Crystal & Symmetry & Theory & Maximum integrated spin magnetization within an atomic sphere [Bohr magnetons] \\
\hline
TiRhGa & P6$_3$/mmc, No. 194 & DFT-r2SCAN & 0.34 \\